Simulation summary

According to hybrid DFT (HSE06), Br2 I4 In1 Rb2 Sc1 (P-1) (remark: doubtful: it includes the strain energy of another functional's geometry) has an energy of mixing from Rb2ScInI6 and Rb2ScInBr6 in the R-3 structure of -7.136 meV/atom.